DFT results

BiCoF6 (bismuth cobalt fluoride) (P-1) / r²SCAN+U / formation enthalpy: -2.3 eV atom⁻¹
PbPdPaSe3 (lead palladium protactinium selenide) (P21/m) / r²SCAN+rVV10 / formation enthalpy: -1.0 eV atom⁻¹
HgIn2ICl (C2/m) / r²SCAN+rVV10 / formation enthalpy: -0.6 eV atom⁻¹
K2NdYS4 (potassium neodymium yttrium sulfide) (P2/m) / r²SCAN+rVV10 / formation enthalpy: -2.2 eV atom⁻¹
Ni3 Se1 Te1 (P21/m) / DFT (r2SCAN) / formation enthalpy: -0.2 eV atom⁻¹
Rb3Nd2PmS6 (rubidium neodymium promethium sulfide) (C2/m) / r²SCAN+rVV10 / formation enthalpy: -2.1 eV atom⁻¹
Rb2SrAg2H6 (R-3m) / DFT (r2SCAN) / formation enthalpy: -0.2 eV atom⁻¹
Hf-V-Ru compound Hf5VRu4 (P4/mmm) / DFT (r2SCAN) / formation enthalpy: -0.7 eV atom⁻¹
Au2 Cs5 I1 O1 (Immm) / r²SCAN+rVV10 / formation enthalpy: -0.9 eV atom⁻¹
Y-Ir-Cu-Al compound Y3Ir2CuAl3 (P-62m) / DFT (r2SCAN) / formation enthalpy: -0.8 eV atom⁻¹
LaAl3Ge (I4mm) / DFT (r2SCAN) / formation enthalpy: -0.4 eV atom⁻¹
Tl2HgHfCl6 (R3) / r²SCAN+rVV10 / formation enthalpy: -1.5 eV atom⁻¹